Calculated properties

Zr(C₂H₅)I₃ on aluminum-terminated D0₂₃-structured ZrAl₃(110) | rev-vdW-DF2 | carbon–carbon bond length in the adsorbate: 1.54 Å | maximum Zr-I bond length within the adsorbate: 2.98 Å